First-principles data

DD-PBE0 on HSE06 geometries run on wurtzite ZnO, silver substituting for zinc paired with fluorine substituting for oxygen, charge +1, spin 1/2, about Cs symmetry, nucleus: Zn with 4 O at 1.96 to 1.99 Å, 3.25 Å from the atom with the most spin, mean of 2 alike finished: zinc-67 nuclear quadrupole coupling constant (NQCC) = 4.99 MHz, spin density integrated over the atom's Voronoi cell = 0.000 electrons